- (101̄0)-oriented LuCuAl surface (space group P6̄2m), slab thickness = 6.0 Å: DFT (PBEsol) surface energy σ 1.77 J/m²
- Sc5Ru4Rh (space group P4/mmm), (110) surface, 9.0 Å film: optB88-vdW (remark: doubtful: it includes the strain energy of another functional's geometry) surface energy σ 2.06 J/m²
- MoIr (space group P4/mmm), (101) surface, 8.9 Å film: r2SCAN+D3(BJ)-ATM surface energy σ 2.95 J/m²
- (001)-oriented WPt₂ surface (space group Cmcm), slab thickness = 11.3 Å: r2SCAN+SOC surface energy σ 2.12 J/m²
- (110)-oriented MgTaPt₂ surface (space group P4/mmm), slab thickness = 8.1 Å: HSE06 hybrid DFT (remark: doubtful: it includes the strain energy of another functional's geometry) surface energy σ 2.09 J/m²
- (100)-oriented Ru₃RhAl₄ surface (space group I4/mmm), slab thickness = 6.3 Å: PET-OMAD-S (machine-learned potential) surface energy σ 2.37 J/m²
- (110)-oriented K₂NaCrH₆ surface (space group Fm3̄m), slab thickness = 11.4 Å: AM05 (remark: doubtful: it includes the strain energy of another functional's geometry) surface energy σ 0.44 J/m²
- (110)-oriented Ca₂AuBi surface (space group Fm3̄m), slab thickness = 5.3 Å: HSE12 (remark: doubtful: it includes the strain energy of another functional's geometry) surface energy σ 0.57 J/m²
- (001)-oriented LaSn surface (space group Cmcm), slab thickness = 8.8 Å: TM (remark: doubtful: it includes the strain energy of another functional's geometry) surface energy σ 1.02 J/m²
- (112̄0)-oriented YAu₂In surface (space group P6₃/mmc), slab thickness = 9.4 Å: DFT-LDA (remark: doubtful: it includes the strain energy of another functional's geometry) surface energy σ 1.43 J/m²
- Mg4HfAg5 (space group P4/mmm), (101) surface, 12.5 Å film: DFT (PBEsol) surface energy σ 1.30 J/m²
- (010)-oriented Mn₂Co₃Si surface (space group Cmmm), slab thickness = 11.9 Å: r2SCAN meta-GGA surface energy σ 2.05 J/m²
- (100)-oriented ZrNbGa surface (space group P4/nmm), slab thickness = 7.6 Å: HSE06 hybrid DFT (remark: doubtful: it includes the strain energy of another functional's geometry) surface energy σ 2.23 J/m²
- (0001)-oriented Mg₄PdZn₂ surface (space group R3̄m), slab thickness = 7.2 Å: r2SCAN meta-GGA surface energy σ 0.80 J/m²
- (101̄0)-oriented Ca₂Pd₆As₃ surface (space group P6̄2m), slab thickness = 18.9 Å: DFT (PBEsol) surface energy σ 0.95 J/m²
- (110)-oriented NaCl-type cerium antimonide surface, slab thickness = 6.6 Å: DFT (PBEsol) surface energy σ 1.17 J/m²